Calculated properties

With HISS, we obtain for an O vacancy decorated with H and F near the interface of amorphous SiO2 on amorphous InGaZnO4 (distance from interface 2 into the amorphous InGaZnO4: 1.2 Å) (remark: one site in one model; not checked against measurements) a binding energy (positive if bound) relative to a free H atom and a free F atom (charge +1 before and after) of 7.27 eV, a binding energy (positive if bound) relative to a free H atom and a free F atom (charge 0 before and after) of 7.20 eV and a binding energy (positive if bound) relative to a free H atom and a free F atom (Fermi level at the CBM of amorphous InGaZnO4) of 7.20 eV.